First-principles data

Task: estimate the PBEsol result for the (100) surface of Bi2Pd (space group I4/mmm) (6.7 Å film).
Answer: density of states within about 0.2 eV of the Fermi level 0.548 states/eV per atom